Computed values

| Crystal | Symmetry | Case | Method | Remark | Total magnetic moment per atom [Bohr magnetons per atom] |
|---|---|---|---|---|---|
| dicobalt silicide | #225 | - | GGA-PBE | - | 0.19 |
| Cu3MnO3 | #136 | - | r²SCAN | - | 0.57 |
| FePtNi2 | Pmma | - | AM05 | - | 1.18 |
| YBiCr2O6 | R3 | on the lattice of BiSbCr2O6 | rVV10+U | - | 0.60 |
| NbW2ReSe8 | P3m1 | +4.5% shear strain between [11-20] and [1-100] | DFT-LDA | - | 0.00 |
| LaGdCuO4 | #65 | - | GGA-PBEsol | - | 1.00 |
| MnAl | Pm-3m | on the lattice of MnFe | DFT-LDA | - | 0.82 |
| V2Ni21C6 | #225 | - | GGA-PBE | - | 0.00 |
| Mn5Co4Pt | #123 | - | GGA-PBEsol | - | 2.09 |
| EuCa | P4/mmm | - | GGA-PBE | not the ground state | 3.77 |
| VHfSSe3 | #156 | - | PBE+D3(BJ) | - | 0.17 |
| VHfZrNbO8 | #82 | external pressure of 3 GPa | AM05 | - | 0.17 |